DFT results

With r²SCAN+D3(BJ), we obtain for C22H12N2O2S (space group P-1, triclinic) (remark: doubtful) a hole eff. mass (directional harmonic avg.) of 5.967 mₑ.
Calculations on SnSeO5 (space group C2/c) (at 6 GPa) with DFT-r2SCAN yield a hole eff. mass (directional harmonic avg.) of 2.742 mₑ and a median optical transition energy E_med of 9.716 eV.
With TASK, we obtain for ordered Ba3Mo0.5W0.5O6 (space group R-3, rhombohedral) (remark: doubtful) a hole eff. mass (directional harmonic avg.) of 4.268 mₑ.
With DFT-PBEsol, we obtain for Cs3Tl2GaO6 (space group C2/m, monoclinic) (+1.5% isotropic strain within the (010) plane) (remark: doubtful) a hole eff. mass (directional harmonic avg.) of 1.798 mₑ.